Simulation summary

formula & method & result \\
\hline
Pnma SrIn2O4(001) on Pm-3m SrTiO3(110) & r2SCAN+rVV10 with HSE06 band edges & valence-band offset (SrIn$_{2}$O$_{4}$ minus SrTiO$_{3}$) 0.115 eV; conduction-band offset (SrIn$_{2}$O$_{4}$ minus SrTiO$_{3}$) 0.267 eV \\
CaAl$_{4}$O$_{7}$ (110)/triclinic HfZrO$_{4}$ (110) [baddeleyite (110)] heterostructure & r2SCAN+rVV10 with HSE06 band edges & valence-band offset (CaAl$_{4}$O$_{7}$ minus HfZrO$_{4}$) -0.0634 eV; conduction-band offset (CaAl$_{4}$O$_{7}$ minus HfZrO$_{4}$) 0.448 eV \\
ZnAl$_{2}$Se$_{4}$ (100)/TiP$_{2}$S$_{6}$ (100) heterostructure & r2SCAN+rVV10 with HSE06 band edges & valence-band offset (ZnAl$_{2}$Se$_{4}$ minus TiP$_{2}$S$_{6}$) 0.127 eV; conduction-band offset (ZnAl$_{2}$Se$_{4}$ minus TiP$_{2}$S$_{6}$) 1.03 eV \\
V$_{2}$O$_{5}$ (001)/MoO$_{3}$ (100) heterostructure & r2SCAN+rVV10 with HSE06 band edges & valence-band offset (V$_{2}$O$_{5}$ minus MoO$_{3}$) -0.292 eV; conduction-band offset (V$_{2}$O$_{5}$ minus MoO$_{3}$) -0.662 eV \\